Calculated properties

Compound & Symmetry & System & Method & Remark & Result \\
\hline
TaCo4Ga3 & I4/mmm & - & GGA-PBEsol & - & elastic tensor component C13 171.4 GPa; elastic tensor component C33 289.0 GPa; elastic tensor component C44 118.5 GPa; maximum spin magnetic moment on a single atom 0.611 μB; Hill-averaged Poisson ratio 0.312; longitudinal sound velocity vl (polycrystalline) 5.546 km/s \\
Fe2RhAu (100) & I4/mmm, tetragonal & thickness t = 7.6 Å & r²SCAN & - & density of electronic states g(E) within roughly 0.2 eV on either side of the Fermi level 0.792 states/eV per atom; spin polarisation in the vicinity of the Fermi level -69.23 %; maximum spin magnetic moment on a single atom 3.297 μB \\
NbWS2Se2 & P3m1, trigonal & I_Se defect (site 3 of 4), 1 out of 16 & LDA & doubtful: the cells may differ in a second way, such as a distortion that only some of them made, so their differences needn't come from the stated change & density of electronic states g(E) within roughly 0.4 eV on either side of the Fermi level 0.341 states/eV per atom \\
Ta2CrC3 & P-3m1, trigonal & Nb_Cr defect, 1 out of 8 & r²SCAN & - & density of electronic states g(E) within roughly 0.4 eV on either side of the Fermi level 0.273 states/eV per atom; spin polarisation in the vicinity of the Fermi level 0.12 %; net spin magnetisation per cell 16.62 μB; maximum spin magnetic moment on a single atom 2.371 μB \\